KNbSe2 [P63/mmc]
functional: PBE
softest optical mode frequency at q = 0 (negative if unstable): 37.15 cm⁻¹